## zinc-blende InP (F-43m), interstitial P, in its lowest form at each charge
DD-r2SCAN results
relaxation volume ΔV_rel of the +1 charge state, Fermi energy at the valence band edge: 22.6 Å3
Ω_rel for q = +1 with E_F at the conduction-band minimum: 36.7 Å3
minimum dE_f/dε over defect orientations for biaxial tensile strain in the (001) plane, q = +1, E_F at the VBM: -164 meV/%
maximum dE_f/dε over defect orientations for biaxial tensile strain in the (001) plane, q = +1, E_F at the VBM: 54 meV/%
minimum ∂E_form/∂ε over orientations, uniaxial tension along [110] with lateral relaxation, charge state +1, Fermi level at E_v: -85 meV/%
strain coefficient of the formation energy (tension positive) for uniaxial loading along [110] with free lateral relaxation, most positive over orientations, charge +1, Fermi level at E_V: 55 meV/%

## body-centered cubic molybdenum, Cr on a lattice site (Cr_Mo)
DFT (PBEsol) results
remark: this method missed its lab check
defect relaxation volume: -3.7 Å3
slope of the defect formation energy versus biaxial strain in the (110) plane (tensile positive): 71 meV/%
strain derivative of the defect formation energy under uniaxial tension along [100]: 31 meV/%

## rhombohedral LaAlO3 (R-3c), Mg on Al's site, in its lowest form at each charge
r2SCAN meta-GGA results
remark: rough, as the host's stress is far from linear; not checked against measurements
relaxation volume ΔV_rel of the -1 charge state, Fermi energy at the valence band edge: 7.1 Å3
Ω_rel for q = -1 with E_F at the conduction-band minimum: 8.1 Å3
dE_f/dε_∥ ((001) biaxial strain, tension positive, charge state -1, E_F = E_VBM): -147 meV/%
slope of defect formation energy vs. tensile strain, uniaxial stress along [100], charge -1, Fermi level at the valence band edge: -33 meV/%

## wurtzite ZnO (P63mc), interstitial H, in its lowest form at each charge
r2SCAN meta-GGA results
remark: not checked against measurements
relaxation volume ΔV_rel of the +1 charge state, Fermi energy at the valence band edge: 9.4 Å3
Ω_rel for q = +1 with E_F at the conduction-band minimum: 11.1 Å3
dE_f/dε_∥ ((001) biaxial strain, tension positive, charge state +1, E_F = E_VBM): -93 meV/%
slope of defect formation energy vs. tensile strain, uniaxial stress along [100], charge +1, Fermi level at the valence band edge: -24 meV/%

## Au (gold) (Fm-3m), off-center substitutional O at the Au site
r2SCAN meta-GGA results
defect relaxation volume (216-site supercell): -0.3 Å3
shortest defect–Au distance: 2.16 Å
off-center displacement of the O defect atom: 1.31 Å
Bader charge of the O defect atom: -0.83 e

## sinoite (disilicon dinitride oxide), vacant O site (Va_O), ground-state configuration in each charge state
r2SCAN meta-GGA results
remark: not checked against measurements
relaxation volume in charge state 0: -9.2 Å3
slope of the defect formation energy versus biaxial strain in the (001) plane (tensile positive) for charge state 0: 215 meV/%
∂E_form/∂ε for [100] uniaxial loading with free lateral relaxation, tensile strain positive, charge 0: 158 meV/%

## HfZrO4 (hafnium zirconate) (Pc), Ge dopant on a Hf site (Ge_Hf), ordered alloy, lowest-energy configuration for each charge state
DD-r2SCAN results
remark: not checked against measurements
relaxation volume ΔV_rel of the +1 charge state, Fermi energy at the valence band edge: -0.3 Å3
Ω_rel for q = +1 with E_F at the conduction-band minimum: 1.9 Å3

## BN (F-43m), Zn on B's site, in its lowest form at each charge
r2SCAN meta-GGA results
remark: not checked against measurements
relaxation volume ΔV_rel of the +1 charge state, Fermi energy at the valence band edge: 9.5 Å3
Ω_rel for q = +1 with E_F at the conduction-band minimum: 10.1 Å3
dE_f/dε_∥ ((001) biaxial strain, tension positive, charge state +1, E_F = E_VBM): -366 meV/%
minimum ∂E_form/∂ε over orientations, uniaxial tension along [110] with lateral relaxation, charge state +1, Fermi level at E_v: -196 meV/%
strain coefficient of the formation energy (tension positive) for uniaxial loading along [110] with free lateral relaxation, most positive over orientations, charge +1, Fermi level at E_V: -172 meV/%

## monoclinic hafnium(IV) oxide (P21/c), Ti-H pair (Ti_Hf–H_i), ground-state configuration in each charge state
r2SCAN meta-GGA results
remark: the pair may not be bound; not checked against measurements
relaxation volume ΔV_rel of the -2 charge state, Fermi energy at the valence band edge: 3.7 Å3
Ω_rel for q = -2 with E_F at the conduction-band minimum: 2.0 Å3

## zinc-blende SiGe, O-O pair (O_i–O_i), ordered alloy, lowest-energy configuration for each charge state
DD-r2SCAN results
remark: not checked against measurements
relaxation volume in charge state 0: 20.5 Å3
lowest (most negative or least positive) strain derivative of the formation energy among defect orientations, (001) biaxial tension, q = 0: -146 meV/%
upper bound over defect orientations of the formation energy change per unit tensile biaxial strain in the (001) plane, defect charge 0: -143 meV/%
strain sensitivity of the defect formation energy under [110] uniaxial tensile stress, signed minimum over orientations (q = 0): -134 meV/%
maximum ∂E_form/∂ε over orientations, uniaxial tension along [110] with lateral relaxation, charge state 0: -7 meV/%

## AlSc (Pm-3m), bound O–vacancy pair, with the vacancy on the Sc site,, O coordinated by 2 Al and 3 Sc
r2SCAN meta-GGA results
remark: rough, from a coarse k-mesh
defect relaxation volume: -7.1 Å3

## bixbyite diindium trioxide, K interstitial (K_i), in the lowest-lying minimum on its diffusion path
r2SCAN meta-GGA results
remark: a rival form or path lies close; not checked against measurements
relaxation volume ΔV_rel of the +1 charge state, Fermi energy at the valence band edge: 20.1 Å3
Ω_rel for q = +1 with E_F at the conduction-band minimum: 25.5 Å3